{"compound": "NiAuIn2", "space_group": "P-3m1", "system": "197Au Mössbauer spectrum", "method": "r²SCAN", "Au quadrupole splitting [mm/s]": -4.05, "principal component of the electric field gradient at the gold site [×10²¹ V/m²]": -38.1, "asymmetry parameter η of the Au EFG tensor": 0.00}
{"compound": "CrGe2F6", "space_group": "#15", "method": "r2SCAN+SOC", "orbital moment per Cr atom for M ∥ [1 0 −0.64] [μB]": -0.026}
{"compound": "Ca3PtIn5", "space_group": "P-62m", "method": "r²SCAN", "principal component of the electric field gradient at the platinum site [×10²¹ V/m²]": 14.5, "asymmetry parameter η of the Pt EFG tensor": 0.00}
{"compound": "FePt8Al2", "space_group": "C2/m", "method": "r2SCAN+SOC", "magnetocrystalline anisotropy energy per unit volume [MJ/m³]": 0.84, "MCA energy [meV per magnetic atom]": 0.85, "anisotropy field B_a [T]": 7.2, "hardness parameter κ": 3.49, "theoretical (BH)_max [kJ/m³]": 17}
{"compound": "CrRh", "space_group": "C2/m", "method": "r²SCAN", "smallest spin wave velocity [km s⁻¹]": 87}
{"compound": "SrOsO4", "space_group": "#57", "system": "Os-189 Moessbauer spectrometry", "method": "r²SCAN", "nuclear quadrupole coupling constant of osmium [mm/s]": -31.57, "principal component of the electric field gradient at the osmium site [×10²¹ V/m²]": -44.3, "asymmetry parameter η of the Os EFG tensor": 0.71}
{"compound": "Cr3PdN", "space_group": "#115", "system": "neutral Pd vacancy, Pd-rich", "method": "r²SCAN", "defect formation energy [eV]": 2.31}
{"compound": "Sr3Cr2O6", "space_group": "#139", "method": "r²SCAN", "Néel transition temperature [K]": 40, "mean-field critical temperature [K]": 63, "Weiss temperature θ_W [K]": 52, "total magnon bandwidth W_mag [meV]": 29, "largest spin-wave velocity [km s⁻¹]": 1.2}